Calculated properties

PBEsol on r²SCAN geometries predicts that the Pt_Ti defect in AlCTi₂ (P6₃/mmc) (remark: not checked against measurements) has a solution energy of Pt relative to bulk Pt and bulk Ti of 1.60 eV.
LAK ΔSCF on r²SCAN geometries gives an O atom (neighbours Ga at 1.83 Å (which has 3 O), Ga at 1.84 Å (4 O), Zn at 2.05 Å (4 O); 2.84 Å from the defect) at interstitial H (charge -1; as H on metal; nearest metals Ga at 1.6 Å, Zn at 2.1 Å, Zn at 2.8 Å, Ga at 2.9 Å and Zn at 3.5 Å) in amorphous Ga-Zn mixed oxide with a molar Ga-to-Zn ratio of 2:1 (remark: not checked against measurements; a learned potential made the glass; usually not the lowest form at this charge; includes a lasting rearrangement of the glass; without the cell's charged background, about 0.2 eV higher per unit of positive charge) an O 1s XPS binding energy shift vs. the mean over O atoms in the defect-free film of -0.32 eV.
binary-encounter-Bethe (BEB) theory on G0W0 levels//ωB97X-D3(BJ) predicts that gaseous MoH2 (name: molybdenum dihydride) (remark: not checked against measurements) has an electron-impact TICS at 10 eV of 0.393 Å², an electron-impact TICS at 12 eV of 1.32 Å², an electron-impact TICS at 15 eV of 2.85 Å², an electron-impact TICS at 20 eV of 4.71 Å², an electron-impact TICS at 30 eV of 6.62 Å² and an electron-impact TICS at 50 eV of 7.67 Å².
r²SCAN molecular dynamics predicts that the recoil ejection of Cu from the surface of initially clean Cu(100) with 7.9 Cl atoms added per nm² (kick along the outward normal to the Cu atom, which has 8 Cu-Cu and 2 Cu-Cl bonds to the surface and lies 1.66 Å below the highest atom, 1.01 nm² cell at 0 K, one trajectory after a recoil of 6.237 eV, the departing fragment being the kicked atoms with any ligands that hung on them, less any that have broken away) has a sum of the atomic-sphere magnetic moments of the departing fragment at 107.72 fs of 0.00 μ_B, a sum of the atomic-sphere magnetic moments of the departing fragment at 136.91 fs of 0.00 μ_B, a sum of the atomic-sphere magnetic moments of the departing fragment at 163.32 fs of 0.00 μ_B and a sum of the atomic-sphere magnetic moments of the departing fragment at 189.18 fs of 0.00 μ_B.
PBEsol on rescaled r²SCAN geometries gives a freestanding 0.43-nm-thick (112̄0)-oriented thin film of Al₃Ir (P6₃/mmc) (number of atomic layers N = 2) a DOS at EF of 0.390 states/(eV atom).
r2SCAN meta-GGA gives one added water molecule, intact or split into two hydroxyls, in amorphous Ga-Zn oxide (Ga:Zn = 1:2) (EF = E_CBM, with H2O(g) as reference) (remark: a learned potential made the glass; not checked against measurements, and a related check on crystals missed; without dispersion) a site-to-site scatter (1σ) of the formation energy next to voids, q = 0, two hydroxyls of 0.37 eV and a standard deviation over sites beside voids of the formation energy, charge 0, intact molecule of 0.22 eV.
harmonic transition-state theory on r²SCAN+rVV10//rev-vdW-DF2 gives SiH₃Cl* dissociation into SiH₃* and Cl* on the Si-terminated (112) surface of tetragonal MoSi₂ with 16.9 preadsorbed F atoms per nm² (supercell area of 1.24 nm²) (remark: the same calculation in rev-vdW-DF2 missed its lab check on clean surfaces' barriers; the layer has a lower arrangement that the search missed; the surface itself rearranges; may include a further rebuilding of the surface) a common logarithm of the reaction probability per surface collision from the gas phase at 300 °C, layer blocking not included of -25.5.
TASK predicts that Sb on Si's site near the interface of SiO2 on the polar faces of 4H-SiC (1.3 Å into the 4H-SiC from interface 2, the C face, (000-1), of 4H-SiC against SiO2, at a site bonded to 4 C) (remark: one site in one model; one charge is only metastable; the same calculation in HSE06 missed its lab check) has a Fermi level above the 4H-SiC VBM at which charge states +1 and 0 have equal formation energy of 3.21 eV.